First-principles data

Task: estimate the DFT-PBEsol result for the band of the umbrella of CH3 bonded to C (2 modes per cell) at the reacting site after the step O-HfCl3* + iPrOH → O-HfCl2(OiPr)* + HCl (earlier: HfCl4 binds at O-H and loses Cl as HCl) on α-cristobalite SiO<sub>2</sub>(101) with a single-silanol density of 4.9 nm⁻² (lateral cell size 1.6 nm²) (remark: not checked against measurements; another conformer than in r2SCAN+rVV10; the product may have lower forms; rough, from few k-points).
Answer: integrated IR absorption intensity per cell, summed over both in-plane polarisations 37 km/mol